Crystal, Space group, Functional, Result
rhombohedral InSbSe2Te, R3m, r²SCAN, shear modulus 11 GPa; Young's modulus E 30 GPa
trigonal AgBiS3Sn, P3m1, r²SCAN+rVV10, shear modulus 15 GPa; Young's modulus E 42 GPa
triclinic K10O16P4Sn, P1, r²SCAN+rVV10, shear modulus 11 GPa; Young's modulus E 29 GPa
hexagonal AsLaNiO6, P6322, r²SCAN, shear modulus 63 GPa
tetragonal MgMnS2, P-4m2, r²SCAN, shear modulus 20 GPa; Young's modulus E 54 GPa
tetragonal AgLaOTe, P4/mmm, r²SCAN, shear modulus 29 GPa; Young's modulus E 77 GPa
Ti2Co3Sn2, R3m, r²SCAN, shear modulus 72 GPa; Young's modulus E 186 GPa
GeSi, Pnma, r²SCAN+rVV10, shear modulus 63 GPa; Young's modulus E 151 GPa
Ba8Fe7GaSi4O28, P1, r²SCAN+U, shear modulus 32 GPa; Young's modulus E 84 GPa
WC-type ruthenium monoboride, -, r²SCAN, shear modulus 193 GPa; Young's modulus E 483 GPa
tetragonal HMg4Pt2, I-42m, GGA-PBEsol, shear modulus 38 GPa; Young's modulus E 99 GPa
tetragonal BeSb4Zn, P41, r²SCAN, shear modulus 29 GPa; Young's modulus E 72 GPa